formula	space group	case	theory	remark	substitution energy [eV]
KAuC2	P4/mmm	silver substitutional on gold, on 1 of 8 sublattice sites	mBEEF	doubtful: it includes the strain energy of another functional's geometry	0.77